Calculated properties

r²SCAN predicts that cobalt-hafnium-molybdenum glass (79 at.% Co, 15 at.% Hf and 6 at.% Mo) (remark: a learned potential made the glass; the density missed its lab check) has a mean coordination by solid-angle shells of 12.525 and a mean bond length by solid-angle shells of 2.62 Å.
r²SCAN gives zirconium-silicon-boron-phosphorus glass (51 at.% Zr, 15 at.% Si, 20 at.% B and 14 at.% P) (remark: a learned potential made the glass; the density missed its lab check) a mean coordination by solid-angle shells of 10.383 and a mean bond length by solid-angle shells of 2.849 Å.
r²SCAN gives cobalt-zirconium-iron glass (76 at.% Co, 13 at.% Zr and 11 at.% Fe) (remark: a learned potential made the glass; the density missed its lab check) a mean coordination by solid-angle shells of 12.530 and a mean bond length by solid-angle shells of 2.608 Å.
r²SCAN predicts that zirconium-copper-phosphorus glass (68 at.% Zr, 14 at.% Cu and 18 at.% P) (remark: a learned potential made the glass; the density missed its lab check) has a mean coordination by solid-angle shells of 11.823 and a mean bond length by solid-angle shells of 3.029 Å.
r²SCAN predicts that tungsten-zirconium-boron glass (60 at.% W, 24 at.% Zr and 16 at.% B) (remark: a learned potential made the glass; the density missed its lab check) has a mean coordination by solid-angle shells of 12.187 and a mean bond length by solid-angle shells of 2.866 Å.
r²SCAN predicts that amorphous Co71B20Zr9 (remark: a learned potential made the glass; the density missed its lab check) has a mean coordination by solid-angle shells of 11.860 and a mean bond length by solid-angle shells of 2.463 Å.
r²SCAN gives calcium-magnesium-silicon glass (36 at.% Ca, 25 at.% Mg and 39 at.% Si) (remark: a learned potential made the glass; the density missed its lab check) a mean coordination by solid-angle shells of 11.213 and a mean bond length by solid-angle shells of 3.206 Å.
r²SCAN gives titanium-cobalt-zirconium-boron glass (40 at.% Ti, 31 at.% Co, 16 at.% Zr and 13 at.% B) (remark: a learned potential made the glass; the density missed its lab check) a mean coordination by solid-angle shells of 12.110 and a mean bond length by solid-angle shells of 2.724 Å.
r²SCAN gives amorphous Zr57P18Pt13Ni12 (remark: a learned potential made the glass; the density missed its lab check) a mean coordination by solid-angle shells of 11.620 and a mean bond length by solid-angle shells of 2.974 Å.